Computed values

* zinc-blende GaBi (space group F-43m), (110) surface, 4.5 Å film: DFT (PBEsol) specific surface energy 0.36 J/m²
* elemental iron (space group Fm-3m, cubic), (001) face, 18.7 Å thin film: DFT (PBE) (remark: doubtful: it includes the strain energy of another functional's geometry) specific surface energy 3.33 J/m²; vs experimental value: Fe (bcc, Im-3m): mean surface energy 2.1 J/m²
* HfBaCCl (space group R3m, rhombohedral), (11-20) face, 3.6 Å thin film: PET-OMat-S (machine-learned potential) specific surface energy 0.52 J/m²
* ZnHgSeTe (space group R3m, rhombohedral), (11-20) face, 4.2 Å thin film: PET-OMAD-S (machine-learned potential) specific surface energy 0.14 J/m²
* indium gallium antimonide (InGaSb2) (space group P3m1, trigonal), (11-20) face, 6.7 Å thin film: DFT (PBE) (remark: doubtful: it includes the strain energy of another functional's geometry) specific surface energy 0.35 J/m²
* Fe2PtNi (space group Pmmm), (110) surface, 6.4 Å film: EAM (force field) specific surface energy 2.13 J/m²
* platinum telluride (PtTe) (space group R-3m, rhombohedral), (11-20) face, 4.0 Å thin film: PET-MAD-S 1.6 (machine-learned potential) specific surface energy 0.90 J/m²
* CrGeTe2 (space group P-3m1, trigonal), (10-10) face, 7.2 Å thin film: DFT-LDA (remark: doubtful: it includes the strain energy of another functional's geometry) specific surface energy 0.42 J/m²
* zinc-blende cadmium(II) oxide, (110) face, 9.1 Å thin film: RPBE+D3 (remark: doubtful: it includes the strain energy of another functional's geometry) specific surface energy 0.91 J/m²; vs experimental value: CdO (Fm-3m): mean surface energy 0.5 J/m² (rough surface enthalpy from heat of dissolution of powder, heat of solution calorimetry)
* Hg3O2Cl2 (space group P21/c, monoclinic), (001) face, 9.6 Å thin film: DFT (PBE) (remark: doubtful: the cells may differ in a second way, such as a distortion that only some of them made, so their differences needn't come from the stated change) specific surface energy -0.03 J/m²
* scandium indium oxide (ScInO3) (space group R-3, rhombohedral), (0001) face, 9.6 Å thin film: r2SCAN meta-GGA specific surface energy 1.36 J/m²
* germanium oxide (space group C2221, orthorhombic), (110) face, 4.4 Å thin film: DFT (PBE) (remark: doubtful: it includes the strain energy of another functional's geometry) specific surface energy 0.35 J/m²
* WMo (space group Cmmm), (010) surface, 6.7 Å film: DFT (PBE) specific surface energy 3.10 J/m²
* NaNO2 (space group Imm2), (110) surface, 14.8 Å film: DFT (PBEsol) specific surface energy 0.12 J/m²
* YAP (yttrium monoaluminate), (100) face, 8.0 Å thin film: PW91 (remark: doubtful: it includes the strain energy of another functional's geometry) specific surface energy 1.54 J/m²
* MoRu3 intermetallic (space group P63/mmc, hexagonal), (0001) face, 8.6 Å thin film: DFT (PBE) specific surface energy 2.40 J/m²
* MgPb intermetallic (space group Pmma, orthorhombic), (100) face, 8.0 Å thin film: DFT (PBE) (remark: doubtful: it includes the strain energy of another functional's geometry) specific surface energy 0.37 J/m²
* magnesium zinc oxide (MgZnO2) (space group Pmn21, orthorhombic), (100) face, 4.9 Å thin film: rigid-ion Morse (force field) specific surface energy 1.28 J/m²
* Fe2P-type Pt2Ge (space group P-62m, hexagonal), (10-10) face, 5.9 Å thin film: SCAN (remark: doubtful: it includes the strain energy of another functional's geometry) specific surface energy 1.61 J/m²
* hexagonal nickel monosulfide, (10-10) face, 5.9 Å thin film: DFT-LDA (remark: doubtful: it includes the strain energy of another functional's geometry) specific surface energy 0.79 J/m²
* GaAgNBr (space group R3m, rhombohedral), (11-20) face, 6.7 Å thin film: PET-MAD-S 1.6 (machine-learned potential) specific surface energy 0.44 J/m²
* C11b Zr2Cu, (110) face, 4.5 Å thin film: DFT (PBEsol) specific surface energy 1.85 J/m²
* Ni2GeSi (space group Pmn21, orthorhombic), (100) face, 10.2 Å thin film: AM05 (remark: doubtful: it includes the strain energy of another functional's geometry) specific surface energy 1.96 J/m²
* In5PAs4 (space group I-4m2, tetragonal), (100) face, 6.5 Å thin film: SevenNet-l3i5 (machine-learned potential) specific surface energy 0.47 J/m²
* GaBSb2 (space group R3m, rhombohedral), (11-20) face, 6.1 Å thin film: PET-OMAD-S (machine-learned potential) specific surface energy 0.46 J/m²
* Cu2NiSn intermetallic (space group Cmcm, orthorhombic), (001) face, 4.3 Å thin film: r2SCAN meta-GGA (remark: doubtful: it includes the strain energy of another functional's geometry) specific surface energy 1.18 J/m²
* CoNi2Al3 (space group Cmmm), (100) surface, 8.1 Å film: MEAM (force field) specific surface energy 1.49 J/m²
* potassium sodium selenide (KNaSe) (space group F-43m, cubic), (110) face, 12.9 Å thin film: SevenNet-0 (machine-learned potential) specific surface energy 0.21 J/m²
* indium gallium nitride (InGaN2) (space group R3m, rhombohedral), (11-20) face, 8.5 Å thin film: PET-OMat-S+D3(BJ) (machine-learned potential) specific surface energy 1.62 J/m²
* Hf2TaNbC4 (space group P4/mmm), (110) surface, 6.8 Å film: DFT (PBE) specific surface energy 1.51 J/m²
* TaAs (space group P-6m2), (11-20) surface, 8.4 Å film: PET-OMat-S (machine-learned potential) specific surface energy 1.74 J/m²
* alpha-quartz silicon dioxide (space group P3221, trigonal), (0001) face, 9.2 Å thin film: DFT (PBEsol) (remark: doubtful: it includes the strain energy of another functional's geometry) specific surface energy 2.35 J/m²; vs experimental value: SiO2 (quartz, P3121): mean surface energy 0.78 J/m² (powder)